With HISS, we obtain for orthorhombic Lu2Co3NiSi4 (lutetium cobalt nickel silicide) (space group C222) a theoretical bandgap energy of 0.00 eV.

With DFT-HSE06, we obtain for trigonal CsGeO6Cl (space group P312) (+0.8% uniaxial strain along [11-20]) a mean transverse strain ε_trans of -0.209 %.

With DFT-HSE06, we obtain for MgGaF5 (space group C2/c) (-3.6% biaxial strain in the (100) plane, other dimensions held) a m_e* of 0.56 m0.

With WC, we obtain for tetragonal CO2 (space group P4_2/mnm) a theoretical bandgap energy of 0.62 eV.